First-principles data

GaN(0001) with 0.75 ML F (relative to top-layer Ga), top Ga atom (originally bonded to 3 N and 3 F) carrying 3 NMe2 (the surface has 3 F fewer), A = 1.40 nm² per surface cell | r²SCAN+rVV10 (remark: a state may be metastable; includes a rearrangement of the surface; the polar slab has an unscreened field) | Ga Bader charge: 1.78 e | total Bader charge on the ligands: -1.33 e | outward movement of the Ga atom: 2.49 Å | number of remaining Ga–surface bonds: 0